Computed values

| Compound | Space group | Theory | Remark | Maximum zone-center phonon frequency (no LO-TO splitting) [1/cm] |
|---|---|---|---|---|
| H₄GeNBr₃ | R3 | SevenNet-0+D3(BJ) (machine-learned potential) | without LO-TO splitting | 3262 |